With MVS, we obtain for DyIrSi₃ in I4mm (+1% uniaxial deformation along [100]) (remark: doubtful: the cells may be in different spin or electronic states, so their differences needn't come from the stated change) an average DOS within approximately ±0.2 eV of the Fermi level of 0.719 states/eV per atom, a spin polarization near EF of -69.35 % and a highest spin magnetic moment among all atomic sites of 4.845 Bohr magnetons. In the lab, unstrained DyIrSi3 (I4mm) shows an ordered moment of 8.7 μB (for Dy, average moment, incommensurate modulated structure, 161Dy Mossbauer).

Calculations on W₂MoC₃ in Cm with GGA-PBEsol yield an average DOS within approximately ±0.2 eV of the Fermi level of 0.174 states/eV per atom, an arithmetic mean of the Voigt and Reuss shear moduli of 283.0 GPa, an E_VRH of 686.1 GPa, an isotropically averaged Drude plasma energy of 3.649 eV, a ρ0λ averaged over transport directions of 21.00 10⁻¹⁶ Ω m² and a Poisson's ratio νH in the Hill approximation of 0.212.

Calculations on NbCo₅ in P6̄2m (fixed MnCo₅ cell) with optB88-vdW yield an average DOS within approximately ±0.2 eV of the Fermi level of 1.185 states/eV per atom, a spin polarization near EF of 3.31 % and a highest spin magnetic moment among all atomic sites of 0.683 Bohr magnetons.

Calculations on Cu3AsSe4 in I-42m (+4.5% shear strain between [110] and [001]) with MS-B86bl yield an average DOS within approximately ±0.2 eV of the Fermi level of 0.276 states/eV per atom.

Calculations on HfAu in P4/nmm (fixed TaAu cell) with MS2 yield an average DOS within approximately ±0.2 eV of the Fermi level of 0.591 states/eV per atom.

Calculations on TaGeSi in F222 with LAK yield an average DOS within approximately ±0.2 eV of the Fermi level of 0.233 states/eV per atom.

Calculations on Sn₂PbSi in I4̄2d (-1% uniaxial deformation along [110]) with OFR2 yield an average DOS within approximately ±0.2 eV of the Fermi level of 0.060 states/eV per atom.

Calculations on NbIrCo₂ in P4/mmm ((110)-plane biaxial strain: -0.8%) with HSEsol yield an average DOS within approximately ±0.2 eV of the Fermi level of 0.305 states/eV per atom, a ⟨vF⟩ of 5.602 10⁵ m/s, a strain-induced change in total energy of 3.210 meV/atom and an average of the two in-plane principal stresses (tension taken as positive) of -5.314 GPa.

Calculations on CoNi5 in P4/mmm (+1.6% uniaxial strain along [110], other dimensions held) with r²SCAN+rVV10 yield an average DOS within approximately ±0.2 eV of the Fermi level of 1.080 states/eV per atom, a spin polarization near EF of -75.45 % and a highest spin magnetic moment among all atomic sites of 1.996 Bohr magnetons.

With v2-sregTM, we obtain for PtTe₂ in P3̄m1 ((0001)-plane biaxial strain: -2.4%) an average DOS within approximately ±0.2 eV of the Fermi level of 0.346 states/eV per atom and a ⟨vF⟩ of 4.456 10⁵ m/s.

Calculations on Ti₂PtPdGa₂ in P6̄m2 (at 12 gigapascals) with HSEsol yield an average DOS within approximately ±0.2 eV of the Fermi level of 0.379 states/eV per atom.

With OFR2, we obtain for BaNi₃ in R3̄m (+2% uniaxial deformation along [0001]) an average DOS within approximately ±0.2 eV of the Fermi level of 0.897 states/eV per atom, a ⟨vF⟩ of 2.878 10⁵ m/s, a strain-induced change in total energy of 2.484 meV/atom and a uniaxial stress (tension positive) of 2.435 GPa.